Computed values

HSE06 on a learned potential's paths predicts that Mg migration by the interstitial mechanism in Ca2MgWO6 (P21/c) (charge: 2, path: the easiest) has a migration barrier of 1.00 eV.
r2SCAN meta-GGA predicts that Ti interstitial migration in zinc blende ZnTe (+1 charge state, unpaired electrons: 3) (remark: this method missed its lab check) has a migration barrier in all three dimensions of 1.41 eV.
r2SCAN meta-GGA predicts that vacancy-mediated C diffusion on the O sublattice in polar orthorhombic hafnium oxide (neutral) has a migration energy along [0 0 1] of 1.52 eV, an energy at the top of the highest solute-atom jump of 1.46 eV, an upper bound on the migration barrier in the (0 1 0) plane of 1.90 eV and an upper bound to the energy barrier for migration in three dimensions of 2.04 eV.
HSE06 hybrid DFT predicts that B migration by the interstitial mechanism in Sc2O3 (bixbyite, charge +3) (remark: this method missed its lab check) has a migration barrier in all three dimensions of 2.25 eV.
r2SCAN meta-GGA predicts that Zn interstitial migration in diamond-cubic silicon (neutral) has an energy barrier for three-dimensional migration of 0.89 eV.
CCSD(T) embedded in RPA+ gives C interstitial migration in tetragonal strontium titanate (+4 charge state) (remark: r2SCAN's value in the smaller cell, where this and the later corrections are taken, differs from the larger cell's by 0.23 eV; this method missed its lab check) a migration barrier in all three dimensions of 2.23 eV.
HSE06 hybrid DFT predicts that Ge migration by the interstitial mechanism in SiC (F-43m) (3C, charge +4) has an energy barrier for three-dimensional migration of 4.08 eV.
r2SCAN meta-GGA predicts that Ca migration by the interstitial mechanism in InP (F-43m) (zinc-blende, charge +2) has an energy barrier for three-dimensional migration of 1.35 eV.